Within DFT (r2SCAN), a Sc3As2S(10-13) slab (#164) is found to have a work function φ of 3.57 eV.
Within G0W0 with the Bethe-Salpeter equation (from r²SCAN), spinel zinc gallate (#227) (remark: estimated for the indirect exciton, with the direct one at 4.98 eV) is found to have a calculated Eg^opt (G0W0+BSE) of 4.73 eV.
A V_Se⁰ center in Zn2SiSe4 (#82) (selenium-rich environment) was studied in DFT (r2SCAN), where its ΔEf equals 2.90 eV.
Within DFT (r2SCAN), Ga2AsSe (#123) is found to have a net magnetization of 0.00 μB per atom.